- slab model of the monoclinic Hf0.5Zr0.5O2 (100) surface (P21/c, free-standing, 4 cation layers), Hf and Zr in alternate planes, bare: r2SCAN+rVV10 (remark: the same calculation in HSE06 missed its lab check; the k-mesh can miss a band edge) bulk-referenced ionization potential (average of the two surfaces) 7.83 eV
- vacuum-separated HfO2 (010) slab containing 6 cation planes and constructed from the non-centrosymmetric orthorhombic structure (space group Pca2_1), polar axis c, 2×1 cell, bare: HSE06 on r2SCAN+rVV10 geometries (remark: this method missed its lab check; the k-mesh can miss a band edge) ionisation potential from the bulk valence band maximum at the higher-vacuum-level face 9.38 eV, ionization energy from the bulk VBM at the surface with the lower vacuum level 9.35 eV
- slab model of the monoclinic ZrO2 (100) surface (P21/c, free-standing, 6 cation layers), at +3% biaxial strain, bare: HSE06 on r2SCAN+rVV10 geometries (remark: this method missed its lab check; the k-mesh can miss a band edge) bulk-referenced ionization potential (average of the two surfaces) 8.51 eV